Computed values

At the r²SCAN+SOC level, CdClF2Rb in P4mm shows a valence spin splitting of 0.00 meV and a conduction spin splitting of 0.00 meV.

At the DFT-r2SCAN level, GaMg4Y5 in P4/mmm shows a resistivity times mean free path along worst axis of 38.6 ×10⁻¹⁶ Ω m² and a spin polarisation of current of 3 %.

According to DFT-r2SCAN, Hf6Fe5Co in Immm has a states at the Fermi level of 0.33 per eV per atom.

According to DFT-r2SCAN, Cu6MgZn6 in Immm (remark: metallic, and in good metals electrons carry most of the heat) has a bulk over shear modulus of 2.30, a longitudinal sound speed of 4.90 km/s, a transverse sound speed of 2.57 km/s, a mean sound speed of 2.87 km/s, a Debye temperature of 359 K and a minimum lattice thermal conductivity of 0.99 W/(m K).